{"formula": "Zr6AgAs2", "sg": "P-62m", "xc": "r²SCAN", "R at λ = 450 nm [%]": 48, "R at λ = 550 nm [%]": 55, "R at λ = 633 nm [%]": 57, "R at λ = 650 nm [%]": 56}
{"formula": "UCo₂Si₂", "sg": "I4/mmm", "xc": "r²SCAN", "R at λ = 450 nm [%]": 47, "R at λ = 550 nm [%]": 51, "R at λ = 633 nm [%]": 49, "R at λ = 650 nm [%]": 50}
{"formula": "Mg₂In₉Ga", "sg": "P4/mmm", "xc": "r²SCAN", "R at λ = 450 nm [%]": 91, "R at λ = 550 nm [%]": 91, "R at λ = 633 nm [%]": 91, "R at λ = 650 nm [%]": 91}
{"formula": "La₂Ru₃RhSi₄", "sg": "P4̄m2", "xc": "r²SCAN", "R at λ = 450 nm [%]": 40, "R at λ = 550 nm [%]": 47, "R at λ = 633 nm [%]": 46, "R at λ = 650 nm [%]": 47}
{"formula": "TaFe₂Rh", "sg": "P4/mmm", "xc": "r²SCAN", "R at λ = 450 nm [%]": 63, "R at λ = 550 nm [%]": 58, "R at λ = 633 nm [%]": 56, "R at λ = 650 nm [%]": 55}
{"formula": "LaMgPt₂Ga", "sg": "I4̄m2", "xc": "r²SCAN", "R at λ = 450 nm [%]": 37, "R at λ = 550 nm [%]": 49, "R at λ = 633 nm [%]": 59, "R at λ = 650 nm [%]": 59}
{"formula": "Hf₂ZrNbN", "sg": "P4/mmm", "xc": "r²SCAN", "R at λ = 450 nm [%]": 48, "R at λ = 550 nm [%]": 54, "R at λ = 633 nm [%]": 56, "R at λ = 650 nm [%]": 57}
{"formula": "La₂Cu₄Zn₃In", "sg": "P4̄m2", "xc": "r²SCAN", "R at λ = 450 nm [%]": 57, "R at λ = 550 nm [%]": 64, "R at λ = 633 nm [%]": 67, "R at λ = 650 nm [%]": 67}
{"formula": "BaFeSi3", "sg": "I4mm", "xc": "r²SCAN", "R at λ = 450 nm [%]": 50, "R at λ = 550 nm [%]": 45, "R at λ = 633 nm [%]": 47, "R at λ = 650 nm [%]": 48}
{"formula": "Au₅Ga", "sg": "Cmmm", "xc": "r²SCAN", "R at λ = 450 nm [%]": 54, "R at λ = 550 nm [%]": 62, "R at λ = 633 nm [%]": 73, "R at λ = 650 nm [%]": 75}
{"formula": "Ru₂NiSi", "sg": "P4/mmm", "xc": "r²SCAN", "R at λ = 450 nm [%]": 53, "R at λ = 550 nm [%]": 53, "R at λ = 633 nm [%]": 58, "R at λ = 650 nm [%]": 59}
{"formula": "HfTi₄Ta₃N₈", "sg": "R3̄m", "xc": "r²SCAN", "R at λ = 450 nm [%]": 71, "R at λ = 550 nm [%]": 87, "R at λ = 633 nm [%]": 91, "R at λ = 650 nm [%]": 91}
{"formula": "UAu₂", "sg": "P6/mmm", "xc": "r²SCAN", "R at λ = 450 nm [%]": 53, "R at λ = 550 nm [%]": 53, "R at λ = 633 nm [%]": 56, "R at λ = 650 nm [%]": 57}
{"formula": "YIr₂B₂", "sg": "Fddd", "xc": "r²SCAN", "R at λ = 450 nm [%]": 42, "R at λ = 550 nm [%]": 37, "R at λ = 633 nm [%]": 34, "R at λ = 650 nm [%]": 34}
{"formula": "Y₄GeTeS₂", "sg": "P2/m", "xc": "r²SCAN", "R at λ = 450 nm [%]": 29, "R at λ = 550 nm [%]": 31, "R at λ = 633 nm [%]": 33, "R at λ = 650 nm [%]": 33}
{"formula": "La₂Ni₄AlP₃", "sg": "P4̄m2", "xc": "r²SCAN", "R at λ = 450 nm [%]": 42, "R at λ = 550 nm [%]": 45, "R at λ = 633 nm [%]": 41, "R at λ = 650 nm [%]": 41}